Calculated properties

amorphous InGaZnO4, In atom (bonded to 6 O; to 5 O without the defect; 2.95 Å from the defect) at interstitial H (charge -1; as a hydroxyl; nearest metals Zn at 2.5 Å, Zn at 2.5 Å, Ga at 2.7 Å, In at 2.9 Å and Ga at 3.0 Å); LAK on r²SCAN geometries (remark: such values missed their lab check, which had only other elements; a learned potential made the glass; it may ionize in a larger cell; metals trap two of the electrons, and in HSE06 such forms are almost never as stable as charge +1); quadrupole coupling C_Q of ¹¹⁵In -218 MHz
amorphous indium-gallium oxide (1:1 In:Ga), In atom (neighbours O at 2.05, 2.05, 2.10, 2.19 and 2.58 Å; nearest metal Ga at 3.18 Å; 4.23 Å from the defect) at an O vacancy (charge +1; the missing O was bonded to 3 In and 1 Ga; nearest metals In at 1.9 Å, In at 2.1 Å, Ga at 2.4 Å, In at 2.6 Å and In at 3.8 Å); HSE06 on r²SCAN geometries (remark: a learned potential made the glass; this form is never the stable one in HSE06); net s spin on the atom (in its PAW sphere) 0.003 electrons; net p spin on the atom (in its PAW sphere) 0.004 electrons; net d spin on the atom (in its PAW sphere) 0.001 electrons
Si-terminated CoSi2(111) slab with one F atom substituted for Si in its uppermost atomic plane; r²SCAN+rVV10 on rescaled rev-vdW-DF2 geometries (remark: the same calculation in rev-vdW-DF2 missed its lab check on pure metals; the thin clean slab is slightly more stable with its upper planes slid); substitution energy (F taken from gaseous HF minus ½ H2, Si returned to solid Si) 1.34 eV; segregation energy (from the like site 6.1 Å deep, negative if this site is favored) -1.78 eV
N2 O1 Si2 (space group Cmc21, #36), phosphorus at the silicon position, charge 0, spin 1/2, about C1 symmetry, nucleus: Si with 1 O at 1.63 Å and 3 N at 1.71 to 1.72 Å, 2.98 Å from the atom with the most spin; HSE (remark: this charge is never the stable one; the isotropic part lacks core polarization); isotropic ²⁹Si hyperfine coupling a 6.04 MHz; axial ²⁹Si hyperfine coupling b (A∥ = a + 2b) -1.55 MHz
4H-SiC, indium at the silicon position, 4H phase, defect on the Si h site, charge state -1, without free-carrier scattering, orientationally averaged; r²SCAN + T-matrix and Boltzmann transport (remark: this method missed its lab check on dopants that give free carriers; the defect's scattering is probably a little low; rough, as it's largely extrapolated to long waves); lattice thermal conductivity at 300 K (1e21 defects/cm³) 59.0 W/(m K)
amorphous HfO2 with 6.7 OH per nm², reaction OH* + BuSH → SBu* + H2O (BuSH = butanethiol), 1.19 nm² cell, gas at 10 Pa; transition-state theory on ωB97M-V//r²SCAN+rVV10 (remark: r2SCAN+rVV10 missed its lab check on sticking probabilities; a lower path may exist; one patch of a glass that a learned potential made; the product can fall back, so it assumes a further step that takes 1 s; with estimated vibrations); log10 of the net rate per site in s⁻¹, ignoring competing reactions (150 °C) -8.2; log10 of the net rate per site in s⁻¹, ignoring competing reactions (250 °C) -6.3; log10 of the net rate per site in s⁻¹, ignoring competing reactions (350 °C) -4.9; log10 of the net rate per site in s⁻¹, ignoring competing reactions (450 °C) -3.9
the Σ65 (740)[001] symmetric tilt grain boundary in fcc Al; RPBE (remark: not checked against measurements); work of separation 1.37 J/m²
rearranged form of amorphous Si3N4 with F and NH, after replacing 5.2 N per nm² by 3 F each, removal of one surface atom as SiF4(g), 1.16 nm² cell; RPBE//r²SCAN+rVV10 (remark: not checked against measurements; a rebuilt layer, which a real surface needn't reach; an upper bound; one patch of a glass that a learned potential made); removal energy (at the easiest site found, with any ligands taken from the surface) -1.14 eV
Ge(111), with one H on each top Ge atom, etch step (*Ge)3GeH + H2O(g) → (*Ge)3Ge(OH) + H2(g) (H2O replacing H), 1.25 nm² cell; r²SCAN+rVV10; Ge-O distance at the transition state (a bond that the reaction forms) 2.07 Å; H-H distance at the transition state (a bond that the reaction forms) 1.06 Å; O-H distance at the transition state (a bond that the reaction breaks) 1.18 Å; Ge-H distance at the transition state (a bond that the reaction breaks) 1.96 Å; lower bound on the transition state's imaginary frequency 1279 cm-1
gas-phase reaction TeHBr → TeH + Br; r²SCAN-D4//PBE0-D3(BJ) (remark: spin-orbit coupling is treated only roughly); bond dissociation enthalpy at 298 K 203.1 kJ/mol
MgAl2O4 spinel, hafnium at the aluminum position; DD-RSH-CAM (remark: a charge may not be stable; a lower state may be missing; a further charge may be stable; this method missed its lab check); lowest stable charge -2 e
Cu2O(100) with 5.6×10¹⁴ cm⁻² bridging OH (copper native oxide model), Mo(CO)6 adsorbed, slab cell with a surface area of 1.43 nm²; transition-state theory on optB88-vdW//r²SCAN+rVV10 (remark: not checked against measurements); Arrhenius activation energy of molecular desorption (250 °C) 0.47 eV; log10 of the rate constant of molecular desorption in s⁻¹ (150 °C) 11.2; log10 of the rate constant of molecular desorption in s⁻¹ (250 °C) 12.2; log10 of the rate constant of molecular desorption in s⁻¹ (350 °C) 12.9